DFT results

| Compound | Space group | Theory | Incompressibility [GPa] |
|---|---|---|---|
| MnPdSO6 | P-31c | r2SCAN+U | 151 |